{"compound": "tetragonal LaPuO2Br2", "space_group": "No. 99", "method": "r²SCAN+rVV10", "electron density of states mass [m_e]": 3.0, "effective density of conduction states at 300 K [per cm³]": 1.3e+20, "distance to the next conduction band of its spin [eV]": 0.10, "distance to the conduction bottom of the other spin [eV]": 1.15, "hole mass [m_e]": 19, "hole density of states mass [m_e]": 8.7}
{"compound": "tetragonal SrTi2As2O", "space_group": "No. 123", "method": "DFT (r2SCAN)", "mean Bader charge (Sr) [e]": 1.49, "mean Bader charge (Ti) [e]": 1.54, "mean Bader charge (As) [e]": -1.59, "mean Bader charge (O) [e]": -1.39}
{"compound": "Zr6PtSn2", "space_group": "P-62m", "method": "DFT (r2SCAN)", "plasma frequency [eV]": 3.64, "rms Fermi velocity [×10⁵ m/s]": 3.83, "resistivity times mean free path [×10⁻¹⁶ Ω m²]": 14.5, "lowest plasma frequency [eV]": 2.18, "highest plasma frequency [eV]": 5.50, "resistivity times mean free path along best axis [×10⁻¹⁶ Ω m²]": 6.53}
{"compound": "monoclinic SrMn(AsO4)2", "space_group": "No. 12", "method": "r²SCAN+U", "net moment [μB per atom]": 0.0}
{"compound": "monoclinic AgCrTiS4", "space_group": "No. 8", "method": "DFT (r2SCAN)", "gap slope with pressure [meV/GPa]": -33.6, "theoretical gap slope with log volume [eV]": 1.93, "theoretical least direct gap slope with log volume [eV]": 1.62, "log moment slope with log volume": 0.20, "hydrostatic bulk modulus [GPa]": 57.6}
{"compound": "La3Ag2Al7", "space_group": "R-3m", "method": "DFT (r2SCAN)", "electrons per atom (filled shells, Al 3p)": 2.2, "band centre from the Fermi level (filled shells, Al 3p) [eV]": -2.90}
{"compound": "tetragonal Zr4FeIr", "space_group": "No. 97", "method": "DFT (r2SCAN)", "nearest neighbours (Zr–Fe) [Å]": 2.77, "nearest neighbours (Zr–Ir) [Å]": 2.77}
{"compound": "orthorhombic Zr5FePt2", "space_group": "No. 55", "system": "57Fe nuclear gamma resonance (NGR) spectrum", "method": "DFT (r2SCAN)", "isomer shift against α-iron (Fe) [mm/s]": -0.74, "quadrupole splitting (Fe) [mm/s]": 2.45, "field gradient Vzz (Fe) [×10²¹ V/m²]": 14.1, "field gradient's asymmetry (Fe)": 0.52}
{"compound": "perovskite RbCuF3", "space_group": "No. 140", "method": "DFT (r2SCAN)", "shear modulus [GPa]": 29.1, "Young's modulus [GPa]": 73.2, "Poisson ratio": 0.26, "density [g/cm³]": 4.82, "hydrostatic bulk modulus [GPa]": 46.5, "universal anisotropy index": 0.58}
{"compound": "Rb2Co2PdS4", "space_group": "C2/m", "method": "DFT (r2SCAN)", "electron mass (at 7° from the normal to the bc plane) [m_e]": 1.2, "electron mass (along b) [m_e]": 2.7, "electron mass (at 7° from c) [m_e]": 3.8}
{"compound": "orthorhombic In2Bi", "space_group": "No. 71", "method": "r²SCAN+rVV10", "interband ε2 (3 eV)": 9.3, "interband ε2 (5 eV)": 2.8}
{"compound": "tetragonal CaRuGa5", "space_group": "No. 123", "method": "DFT (r2SCAN)", "electrons per atom (filled shells, Ru 4d)": 7.6, "band centre from the Fermi level (filled shells, Ru 4d) [eV]": -2.30, "electrons per atom (filled shells, Ga 4s)": 1.2, "band centre from the Fermi level (filled shells, Ga 4s) [eV]": -6.15, "electrons per atom (filled shells, Ga 4p)": 2.0, "band centre from the Fermi level (filled shells, Ga 4p) [eV]": -3.15}
{"compound": "orthorhombic FeOF", "space_group": "No. 26", "method": "r²SCAN+U", "effective density of valence states at 300 K [per cm³]": 9e+19, "distance to the next valence band of its spin [eV]": 0.00, "distance to the valence top of the other spin [eV]": 0.09}
{"compound": "CrAsO4", "space_group": "Cmcm", "experimental value": "CrAsO4 (phase not stated): formation enthalpy = -1062.1 kJ/mol (298.15 K)", "method": "r²SCAN+U", "energy of formation [eV per atom]": -1.8}
{"compound": "orthorhombic BaGe2O5", "space_group": "No. 64", "method": "r²SCAN shifted to the HSE06 gap", "refractive index at 589 nm (along a)": 1.93, "refractive index at 589 nm (along b)": 1.93, "refractive index at 589 nm (along c)": 1.90}
{"compound": "rhombohedral TiHSeCl", "space_group": "No. 160", "method": "r²SCAN + spin-orbit coupling", "r2SCAN gap with the coupling [eV]": 1.35}